Computed values

HSE06 hybrid DFT run on near-interface V_O, monoclinic HfO₂(001) on amorphous SiO₂, 2.2 Å into the amorphous SiO2 from interface 1, total charge 0, reaction: among the atoms of Si-Si + HCl, a step that breaks Si-Si and Cl-H and forms Hf-Cl, Hf-O, Si-Cl, Si-O and Si-H (remark: one path at one site in one model; a more direct path may be much lower; HSE06 and r2SCAN have different tops; r2SCAN's zero-point terms may not suit the hybrids; not checked against measurements) finished: energy of the transition state with respect to the neutral site plus free HCl = 0.99 eV